Computed values

4H-SiC in P63mc, interstitial Ta, 4H polytype, charge +1
functional: r2SCAN
remark: such values missed their lab check; the frozen core may make Si's shifts 10 to 20% too large
Si 2p binding energy shift from the defect-free crystal in the initial-state approximation, for one atom 2.3 Å from the defect centre (lower value of 2 site types at this distance): 0.48 eV
mean Si 2p BE shift vs. defect-free bulk in the initial-state approximation (2 atoms 2.3 Å from the defect centre, higher-valued of 2 groups at this distance): 0.88 eV
Si 2p binding-energy shift from the defect-free crystal in the initial-state approximation (average of 2 atoms 2.5 Å from the defect center): 0.44 eV
initial-state Si 2p core-level shift ΔE_B with respect to the perfect crystal for the atom at 2.7 Å from the defect centre: 0.49 eV
Si 2p binding-energy shift from the defect-free crystal in the initial-state approximation (average of 2 atoms 3.6 Å from the defect center): 0.44 eV

Si, arsenic–fluorine defect pair (As_Si–Fᵢ), charge state 0
functional: r2SCAN
remark: such values missed their lab check; one k-point can split like atoms by about 0.3 eV; the frozen core may make Si's shifts 10 to 20% too large
initial-state Si 2p core-level shift ΔE_B with respect to the perfect crystal for the atom at 0.4 Å from the defect centre: 0.56 eV
Si 2p binding-energy shift from the defect-free crystal in the initial-state approximation (average of 3 atoms 2.5 Å from the defect center): -0.20 eV
Si 2p binding-energy shift from the defect-free crystal in the initial-state approximation (average of 3 atoms 3.8 Å from the defect center): 0.48 eV
Si 2p binding-energy shift from the defect-free crystal in the initial-state approximation (average of 3 atoms 3.9 Å from the defect center): -0.09 eV
initial-state Si 2p core-level shift ΔE_B with respect to the perfect crystal for the atom at 4.5 Å from the defect centre: 0.07 eV
Si 2p binding-energy shift from the defect-free crystal in the initial-state approximation (average of 3 atoms 4.6 Å from the defect center): -0.12 eV